According to PET-OMAD-S (machine-learned potential), trigonal BaZn₂Bi₂ in P3̄m1 has an atomic volume of 30.3 Å^3/atom.

At the r²SCAN level, Y4Ru4Ga in C2/m (on the lattice of Y4Co4Ga) shows a calculated energy gap of 0.00 eV.

At the MACE-MPA-0 (machine-learned potential) level, rhombohedral Rh₂CoPtAl₄ in R3̄m shows an atomic volume of 13.4 Å^3/atom.

At the r2SCAN+rVV10 level, monoclinic C₁₄H₈Se₂ in P2₁/c (under biaxial strain of -1% in the (100) plane) shows an effective mass of electrons of 2.13 m_0.

At the r2SCAN+D4 level, Cd3Be5S4Se4 in P3m1 (at 16 GPa) shows a directionally averaged hole effective mass (harmonic mean) of 0.408 m_0.

At the r2SCAN+rVV10 level, monoclinic PbAs in C2/m shows an atomic volume of 30.0 Å^3/atom.

According to mBEEF, monoclinic Rb₂LaInO₄ in P2/m has an effective mass of electrons of 0.37 m_0.

At the HISS level, monoclinic PdCo₃SiGe₃ in Cm (under biaxial strain of -0.8% in the (100) plane) shows an atomic volume of 13.0 Å^3/atom.